First-principles data

formula, symmetry, case, method, density of states within about 0.2 eV of the Fermi level [states/eV per atom]
cubic LaYPdCu, F4̄3m, "(110)-oriented surface, 5.0-Å-thick slab", optPBE-vdW, 1.024